First-principles data

According to ωB97M-V//ωB97X-D3(BJ), gaseous CoOBr⁺ (rearranged, cation of: bromooxocobalt) has a ground-state spin multiplicity (2S + 1) of 4.

At the ωB97M-V//ωB97X-D3(BJ) level, gaseous AlClI⁻ (anion of: chloroiodoaluminium) shows a ground-state spin multiplicity (2S + 1) of 1.

At the ωB97M-V//ωB97X-D3(BJ) level, gaseous CHCl (name: chloromethylene) (remark: a ground state's spin is unsure) shows a ground-state spin multiplicity (2S + 1) of 1.

At the ωB97M-V//ωB97X-D3(BJ) level, gaseous ZrCpBr (name: bromo(cyclopentadienyl)zirconium) shows a ground-state spin multiplicity (2S + 1) of 3.